Computed values

We ran PBEsol on HSE06 geometries on a Zn-vacancy complex (Zn_Si–V_Si) in diamond cubic Si in Fd-3m (charge -2, spin 1, about C3v symmetry, nucleus: Si with 3 Si at 2.33 to 2.36 Å and 1 Zn at 2.38 Å, 4.33 Å from the atom with the most spin, mean of 3 alike) (remark: the isotropic part lacks core polarization) and found that its ²⁹Si isotropic hf coupling (A_xx + A_yy + A_zz)/3 is -10.7 MHz and its A_dip(²⁹Si) (A∥ = A_iso + 2A_dip) is -2.50 MHz.